Within HISS, O vacancy with added H near the amorphous Al2O3/amorphous InGa3Zn2O8 interface (2.6 Å into the amorphous InGa3Zn2O8 from interface 1) (remark: one site in one model; the passivant doesn't stay bonded at the defect; not checked against measurements) is found to have a detachment energy of hydrogen as a free atom, with the charge state staying at +1 of 3.24 eV and a binding energy with respect to atomic H (positive = exothermic binding) at EF = EC of amorphous InGa3Zn2O8 of 2.05 eV.
Within r2SCAN, a Si dangling bond (backed by two O and one Ge) with added H near the interface of SiO2 on Ge(001) (1.1 Å into the amorphous SiO2 from interface 2) (remark: one site in one model; a nearby site is lower; a lower state of another sort isn't counted; a lower structure may be missing; the same calculation in HSE06 missed its lab check) is found to have a detachment energy of hydrogen as a free atom, with the charge state staying at 0 of 3.77 eV.